Calculations on Br6 In1 Li1 U1 [P3̄1c, no. 163] with r2SCAN+U yield an energy above the ground-state hull of 56 meV atom⁻¹ and a crystallographic density D_x of 4.40 g/cm^3.